Simulation summary

| crystal | symmetry | method | calculated electronic band gap [eV] |
|---|---|---|---|
| CoCu$_{3}$C$_{6}$N$_{6}$ | P$\bar{3}$1m, trigonal | revTPSS | 2.5 |